MgCo₂S₄ (magnesium cobalt sulfide) (Fd3̄m)
functional: r²SCAN
volume per atom: 16.6 Å³ per atom

CsPt₅SnTe₂ (P4/mmm)
functional: r²SCAN
formation energy from the elements: -0.47 eV atom⁻¹

Li₂TaNbO₄ (Pmma)
functional: r2SCAN+rVV10
crystallographic density D_x: 7.76 g cm⁻³
energy relative to competing phases: -3 meV/atom
cohesive energy E_c: 6.36 eV atom⁻¹

HgCd₃Te₄ (I4̄2m)
functional: G0W0@r2SCAN (with r2SCAN's spin-orbit coupling added)
computed minimum direct band gap (G0W0+SOC): 1.02 eV
computed difference between the direct and fundamental band gaps (G0W0+SOC): 0.00 eV

ZnInGa₂As₃Te (Pc)
functional: HSE06 with spin-orbit coupling
difference between the minimum direct gap and the fundamental gap (HSE06+SOC): 0.00 eV

Y₄PtS₂ (Cmcm)
functional: r²SCAN
remark: the magnetic order is undecided
net magnetization: 0.06 μ_B/atom

double perovskite strontium aluminum niobate, neutral Vac_{O} center
functional: HSE
M_tot(with vacancy) − M_tot(pristine): 0.00 μ_B

Ti₈P₉ (131̄) (C2/m)
functional: BEEF-vdW, on RPBE's structures
CO adsorption energy (BEEF-vdW): -0.91 eV

Y₂C₂Te (Pnma)
functional: r2SCAN+rVV10
volume per atom: 19.9 Å³ per atom

Ni₅Be₄Si₂ (Immm)
functional: r²SCAN
compression modulus: 187 GPa

TmAgS2 (Pnma)
functional: HSE06 with spin-orbit coupling where it matters, averaged at 300 K, over all directions
remark: without spin-orbit coupling
average hole effective mass (HSE06): 0.76 mₑ

Ta4RhPt7 (C2)
functional: r²SCAN
formation energy from the elements: -0.77 eV atom⁻¹